Calculated properties

| Compound | Symmetry | System | Theory | Result |
|---|---|---|---|---|
| MgZnO2 | P4/nmm | - | r2SCAN meta-GGA | density 5.31 g/cm³; energy above competing phases 51 meV/atom; cohesive energy 4.47 eV/atom |
| PbSnNb2S4 | P3m1 | - | r2SCAN+rVV10 | magnetic moment 0.00 μB per atom |
| Zr3Al | Pm-3n | (2 1 0) facet | r2SCAN meta-GGA | work function 3.86 eV |
| Mg3Sc4N6 | R-3m | - | r2SCAN meta-GGA | magnetic moment 0.00 μB per atom |
| Ni17Rh2O20 | P-1 | - | r2SCAN+U | formation energy -1.17 eV per atom |
| CaTa2O4 | Cmcm | (1 1 1) facet | r2SCAN meta-GGA | ionization energy 3.40 eV |
| MgPtGe | P-62m | - | r2SCAN meta-GGA | magnetic moment 0.00 μB per atom |
| CoSiN2 | Pna21 | - | r2SCAN+rVV10 | largest atomic moment 2.27 μB; magnetisation 0.00 T; lead of parallel spins over the best other order -121 meV per magnetic atom |